Computed values

| Compound | Symmetry | Case | Method | Result |
|---|---|---|---|---|
| CsPbSb | P6_3mc | - | r2SCAN+rVV10 | formation energy per atom -0.44 eV/atom |
| ZrMo8O26 | P-1 | - | r²SCAN | ε∞ 5.04; wavenumber of the lowest optical phonon at the Γ point 27 1/cm; ω_max(Γ) with LO–TO splitting 1024 1/cm; cross-plane static permittivity εs 22.50 |
| Ba3In3SnBi2 | P-62m | - | a learned potential, on a structure that the potential relaxed and DFT didn't | MLIP-relaxed volume (no DFT relaxation) 34.11 Å³ per atom; energy of formation ΔEf from a machine-learned interatomic potential at the geometry optimized with that potential rather than DFT -0.668 eV/atom; MLIP energy above competing phases (MLIP-relaxed structure, no DFT relaxation) 61 meV atom⁻¹ |
| ZnGe3As2 | I-4m2 | (001) face | r²SCAN | γ_surf 0.65 J/m^2 |